## O vacancy close to the Ge(111)/GeO2 interface, 1.4 Å into the amorphous GeO2 from interface 1, at a site bonded to 2 Ge
DFT-r2SCAN results
remark: one site in one model; not converged with the cell's size; the same calculation in HSE06 missed its lab check
effective correlation energy U_eff at charge state +1: -1.19 eV

## near-interface O_i at the GaN(0001)/Al2O3 interface, 3.8 Å into the amorphous Al2O3 from interface 1, the Ga face, (0001), of GaN against Al2O3, bonded to 2 Al + 1 O at charge 0, bonded to 3 Al at charge -2
DFT-HSE06 results
remark: one site in one model; this method missed its lab check
effective correlation energy U_eff at charge state -1: -0.47 eV

## Ga vacancy near the Al2O3/Ga-terminated GaAs(001) interface, 0.1 Å into the GaAs from interface 1, the upper cation-terminated (001) face of GaAs against Al2O3, at a site bonded to 2 As + 3 O
DFT-r2SCAN results
remark: one site in one model; includes a wider rearrangement of the stack; the defect moves or rebonds away from this site; not converged with the cell's size; the same calculation in HSE06 missed its lab check
effective correlation energy U_eff at charge state 0: -0.41 eV

## interstitially incorporated H close to where the SiO2 film meets the 4H-SiC(11-20) substrate, 1.8 Å into the amorphous SiO2 from interface 1, bonded to 1 O at charge +1, bonded to 1 O at charge -1
TASK results
remark: one site in one model; its rebonding leaves an atom further out short of a bond; the defect moves or rebonds away from this site; the H stays a proton, with its electrons on the stack's own atoms; its depth differs with its charge; the same calculation in HSE06 missed its lab check
effective correlation energy U_eff at charge state 0: -0.43 eV

## O_i near the SiO2/Si0.5Ge0.5(001) interface, Si0.5Ge0.5 coherently strained to Si, 3.7 Å into the amorphous SiO2 from interface 2, bonded to 1 O + 1 Si at charge 0, bonded to 2 Si at charge -2
HISS results
remark: one site in one model; not converged with the cell's size; its depth differs with its charge; the same calculation in HSE06 missed its lab check
effective correlation energy U_eff at charge state -1: 0.13 eV

## P-site vacancy close to the Al2O3/InP(001) interface (In-terminated substrate), 2.0 Å into the InP from interface 1, the upper cation-terminated (001) face of InP against Al2O3, at a site bonded to 4 In
TASK results
remark: one site in one model; includes a wider rearrangement of the stack; a charge may be bound only by the small cell; the same calculation in HSE06 missed its lab check
effective correlation energy U_eff at charge state +1: 1.62 eV

## interstitial H near the a-La2O3/a-SiO2 interface, 3.5 Å into the amorphous SiO2 from interface 2, bonded to 1 O at charge +1, bonded to 1 Si at charge -1
HISS results
remark: one site in one model; not converged with the cell's size; its depth differs with its charge; the same calculation in HSE06 missed its lab check
effective correlation energy U_eff at charge state 0: -4.20 eV

## a Ge vacancy near the interface of HfO2/SiO2 on Si0.75Ge0.25(001) strained to Si, 3.1 Å into the Si0.75Ge0.25 from interface 4, the lower (001) face of Si0.75Ge0.25 against SiO2, at a site bonded to 2 Ge + 2 Si
DFT-r2SCAN results
remark: one site in one model; not converged with the cell's size; the same calculation in HSE06 missed its lab check
effective correlation energy U_eff at charge state 0: 0.29 eV
effective correlation energy U_eff at charge state -1: 0.26 eV